First-principles data

Compound & Symmetry & Functional & Position of the main maximum of −Im(1/ε) in TD-DFT [eV] \\
\hline
cubic Be2Ta & Fd-3m, #227 & time-dependent LDA & 21.0 \\
orthorhombic PtRe2 & Cmcm, #63 & time-dependent r2SCAN & 30.0 \\
tetragonal Mo2B & I4/mcm & time-dependent LDA & 25.3 \\
tetragonal HPRa & P4/nmm, #129 & time-dependent LDA & 21.6 \\
cubic Br6Cs2MgMn & Fm-3m, #225 & time-dependent LDA & 20.0 \\
orthorhombic OsRe & Pnma, #62 & time-dependent r2SCAN & 29.9 \\
monoclinic Be2Cl3H2P & C2, #5 & time-dependent LDA & 20.0 \\
pyrite-type N2Si & - & time-dependent r2SCAN & 28.7 \\
trigonal Ti2CH2 & P-3m1, #164 & time-dependent r2SCAN & 22.4 \\
tetragonal BeIrPtTc & P4mm, #99 & time-dependent r2SCAN & 29.4 \\
MoBe4C3 & R-3m & time-dependent LDA & 25.0 \\
rhombohedral Cl6RaTe & R-3m, #166 & time-dependent LDA & 21.9 \\
elpasolite cesium sodium iron chloride & - & time-dependent LDA & 22.2 \\
LiH4Cl5 & I-4 & time-dependent LDA & 20.8 \\
AlHS2 & P21 & time-dependent LDA & 18.2 \\
rhombohedral Be4C3Cr & R-3m, #166 & time-dependent LDA & 23.9 \\